Calculated properties

With HSE06 hybrid DFT, we obtain for Ag2MgSnS4 (P-42m) a computed bandgap energy of 1.60 eV.